Calculated properties

We ran rev-vdW-DF2//r2SCAN+rVV10 on the etch step (*Si)SiH2(OH) + HF(g) + H2O(g) → *SiH + H2O(g) + SiH2F(OH)(g) (HF breaking the last Si-Si back bond, with H2O as the proton's relay) on mono-H-terminated Si(111), one H per top-layer Si (1.15 nm² slab cell) (remark: r2SCAN+rVV10 missed its lab check on barriers) and found that its activation barrier relative to the adsorbed state is 1.25 eV, its energy of the TS referenced to the separated reactants is 0.35 eV and its transition-state energy relative to the adsorbed products is 1.90 eV.
When the etch step (*O)2Si(OH)2 + HF(g) → (*O)SiF(OH)2 + *OH (HF breaking the Si-O back bond, with a neighbouring group of the surface as the proton's relay) on α-quartz SiO2(0001) with a geminal silanol density of 9.7 × 10^14 OH/cm² (1.44 nm² slab cell) is calculated with r2SCAN+rVV10 (remark: this method missed its lab check on barriers; a higher saddle may lie on the way), the activation barrier relative to the adsorbed state is 1.77 eV, the energy of the TS referenced to the separated reactants is 1.19 eV and the transition-state energy relative to the final state, ETS − EFS is 0.76 eV.
When the reaction CH3* + H* → CH4(g) (recombinative desorption) at two top atoms that surface each other across a trough (Si-CH3 and Ge-H) on Si(110) with all other surface sites terminated by H (A_cell = 1.25 nm²) is calculated with RPBE//r2SCAN+rVV10 (remark: r2SCAN+rVV10 missed its lab check on barriers), the activation barrier (from the start of the path) is 2.49 eV and the reverse energy barrier from the product state before desorption is 1.22 eV.
We ran rev-vdW-DF2 on r2SCAN+rVV10 geometries on the reaction Si-N + H2 → Si-H + H-N of one molecule with one Si-N bond in Si3N4 glass (at the bond with the lowest TS energy found) (remark: barely checked against measurements; a learned potential made the glass; probably about 0.2 eV too low, to judge by coupled cluster on molecules) and found that its reaction barrier measured from the molecule's most stable state beside the bond is 0.69 eV.